Computed values

compound; theory; remark; kex per path, adatom ↔ surface atom (T = 25 °C) [s⁻¹]; kex per path, adatom ↔ surface atom (T = 100 °C) [s⁻¹]; kex per path, adatom ↔ surface atom (T = 250 °C) [s⁻¹]; kex per path, adatom ↔ surface atom (T = 400 °C) [s⁻¹]
Ni/Cu(100) (single adatom, 1.5% biaxial tensile strain); transition-state theory on PBEsol with r2SCAN+rVV10's prefactor; "not checked against measurements; the prefactor is assumed, and may be tenfold off"; 250; 28000; 5.8e+06; 1.1e+08